formula  system  functional  result
isolated neutral Mo–In atom pair  lowest-energy spin-unrestricted solution found  scalar-relativistic r2SCAN  S² expectation value at an internuclear distance of 2.4 Å 9.16; S² expectation value at an internuclear distance of 2.6 Å 8.88
isolated neutral Mg–Si atom pair  lowest-energy spin-unrestricted solution found  scalar-relativistic r2SCAN  S² expectation value at an internuclear distance of 0.35 Å 0.41; S² expectation value at an internuclear distance of 0.4 Å 0.66; S² expectation value at an internuclear distance of 0.45 Å 0.71; S² expectation value at an internuclear distance of 0.5 Å 0.44; S² expectation value at an internuclear distance of 0.6 Å 0.00; S² expectation value at an internuclear distance of 0.7 Å 0.00